r2SCAN+rVV10 run on Cd7ZnTe8 (F-43m) finished: K/μ = 3.00, speed of sound (longitudinal) = 3.30 km/s, shear wave velocity = 1.59 km/s, average sound velocity = 1.78 km/s, Debye temperature = 164 K, amorphous limit of the lattice thermal conductivity = 0.35 W/(m·K)